Within DFT (PBEsol), wurtzite Al0.67Sc0.33N containing 8.33 at.% lanthanum relative to total cations ((0001) film at +1% biaxial strain, one quasi-random Al28Sc16La4N48 cell) (remark: not checked against measurements) is found to have a longitudinal sound speed along c at open circuit of 7.78 km/s.
wurtzite GaN containing 20.8 at.% boron relative to total cations (stress-free, one quasi-random Ga38B10N48 cell) was studied in r2SCAN+rVV10 (remark: not checked against measurements), where its longitudinal sound speed along c at open circuit equals 8.40 km/s.
Within DFT-LDA, wurtzite Al0.67Sc0.33N containing 16.7 at.% boron relative to total cations ((0001) film at +1% biaxial strain, one quasi-random Al24Sc16B8N48 cell) (remark: not checked against measurements) is found to have a longitudinal sound speed along c at open circuit of 8.08 km/s.
wurtzite ZnO containing 25 at.% cadmium relative to total cations (stress-free, one quasi-random Zn36Cd12O48 cell) was studied in HSE06 hybrid DFT (remark: not checked against measurements), where its longitudinal sound speed along c at open circuit equals 5.83 km/s.
wurtzite AlN containing 33.3 at.% scandium relative to total cations ((0001) film at 0% biaxial strain, one quasi-random Al32Sc16N48 cell) was studied in DFT-LDA (remark: not checked against measurements), where its longitudinal sound speed along c at open circuit equals 8.54 km/s.
Within r2SCAN+rVV10, wurtzite GaN with 25% Mg and 8.33% W on the cation sublattice (stress-free, one quasi-random Ga32Mg12W4N48 cell) (remark: not checked against measurements) is found to have a longitudinal sound speed along c at open circuit of 7.07 km/s.
Within DFT-LDA, wurtzite Al0.83Sc0.17N containing 8.33 at.% indium relative to total cations (stress-free, one quasi-random Al36Sc8In4N48 cell) is found to have a longitudinal sound speed along c at open circuit of 8.99 km/s.
Within DFT-LDA, wurtzite AlN with 8.33% B and 8.33% Lu on the cation sublattice (stress-free, one quasi-random Al40B4Lu4N48 cell) is found to have a longitudinal sound speed along c at open circuit of 9.28 km/s.
Within r2SCAN meta-GGA, wurtzite AlN containing 41.7 at.% scandium relative to total cations ((0001) film at -3% biaxial strain, one quasi-random Al28Sc20N48 cell) (remark: not checked against measurements) is found to have a longitudinal sound speed along c at open circuit of 9.09 km/s.
wurtzite AlN with 8.33% Mg and 8.33% Ti on the cation sublattice ((0001) film at -2% biaxial strain, one quasi-random Al40Mg4Ti4N48 cell) was studied in r2SCAN+rVV10 (remark: not checked against measurements), where its longitudinal sound speed along c at open circuit equals 10.73 km/s.
Within r2SCAN+rVV10, wurtzite ZnO containing 25 at.% calcium relative to total cations ((0001) film at +1% biaxial strain, one quasi-random Zn36Ca12O48 cell) (remark: not checked against measurements) is found to have a longitudinal sound speed along c at open circuit of 5.91 km/s.
wurtzite Al0.67Sc0.33N containing 16.7 at.% boron relative to total cations (stress-free, one quasi-random Al24Sc16B8N48 cell) was studied in r2SCAN meta-GGA, where its longitudinal sound speed along c at open circuit equals 8.53 km/s.